compound	symmetry	system	theory	remark	result
amorphous Ga2O3 (a-Ga2O3)	-	O atom (bonded to 3 Ga; to 4 Ga without the defect; 2.93 Å from the defect) at an O vacancy (charge +2; the missing O was bonded to 3 Ga; nearest metals Ga at 2.4 Å, Ga at 2.4 Å, Ga at 3.0 Å, Ga at 3.2 Å and Ga at 3.5 Å)	LAK on r2SCAN geometries	such values missed their lab check; a learned potential made the glass; includes a lasting rearrangement of the glass	¹⁷O quadrupole coupling C_Q (eQV_zz/h) -3.57 MHz
fifth transition state in the aqueous cleavage of the Si-N bond of Si(NH2)2F-N(SiH3)2 (a cluster model of silicon nitride) by water	-	3 further explicit waters, in pure water, associative path; at this point: H transfer	B3LYP-D4/C-PCM	-	length of the Si–N bond to the leaving group 1.953 Å; magnitude of the unstable-mode frequency 333 cm⁻¹
H_i in a-Ga-Zn-O (Ga:Zn = 1:5)	-	sample #2, 150 atoms	r2SCAN + transition-state theory	a learned potential made the glass; the activation energy is too high, to judge by measurements	log10 D (cm²/s) at 100 °C, q = +1 -17.3; log10 D (cm²/s) at 200 °C, q = +1 -13.9; log10 D (cm²/s) at 300 °C, q = +1 -11.8; log10 D (cm²/s) at 400 °C, q = +1 -10.3
clean Mo(110)	-	reaction Mo(CO)6 → Mo(CO)6* (between the inhibitors) at a full inhibitor layer of pyridine (bound by pyridine → C5H4N* + ½ H2; 4.6 per nm²), less one molecule per cell,, 1.54 nm² supercell, gas pressure 10 Pa	transition-state theory on rev-vdW-DF2//r2SCAN+rVV10	not checked against measurements; from a constrained structure, not a true saddle; the top may be a constrained point on the way into the layer; with estimated vibrations	log k (base 10, k in s⁻¹) for the surface reaction from the adsorbed state at 250 °C 9.4
gas-phase abstraction Ir(EtCp)(cod) + H → Ir(cyclo[C(CH2CH2)CHCHCHCH])(cod) + H2	-	cod: 1,5-cyclooctadiene	transition-state theory with Eckart tunneling on r2SCAN-D4//ωB97X-D3(BJ)	not checked against measurements	log10 k at 100 °C (high-pressure limit, k in cm³ molecule⁻¹ s⁻¹) -12.3; log10 k at 200 °C (high-pressure limit, k in cm³ molecule⁻¹ s⁻¹) -12.0; log10 k at 300 °C (high-pressure limit, k in cm³ molecule⁻¹ s⁻¹) -11.8; log10 k at 400 °C (high-pressure limit, k in cm³ molecule⁻¹ s⁻¹) -11.6
wurtzite Al0.75Sc0.25N with O on 6.25% of the anion sites and compensating vacancies on 2.08% of the cation sites	-	(0001) film at +1% biaxial strain, one quasi-random Al35Sc12N45O3 cell, single domain	DFT (PBEsol)	not checked against measurements	C11 289 GPa; C12 133 GPa; C13 117 GPa; C33 203 GPa; C44 99 GPa
polar orthorhombic (Pca21) ZrO2 with Ca on 3.12% of the cation sites and compensating vacancies on 1.56% of the O sites	-	(111) film at +3% biaxial strain, one quasi-random Zr31CaO63 cell	r2SCAN+rVV10	-	Bader charge of Ca (average) 1.59 e; Bader charge of Zr (average) 2.69 e; Bader charge of O (average) -1.35 e
cubic NiAl (nickel monoaluminide)	#221	vacancy-mediated migration of Cu, Ni sublattice, paired with V_Ni, rich limits at the elemental references or the onset of spontaneous vacancy formation, other compounds not considered	RPBE on r2SCAN geometries	the same calculation in r2SCAN missed its lab check; an upper bound; diffusion in real samples may be far faster	diffusion activation energy at the equilibrium vacancy concentration under Ni-rich conditions 3.46 eV; diffusion activation energy at the equilibrium vacancy concentration under Al-rich conditions 2.42 eV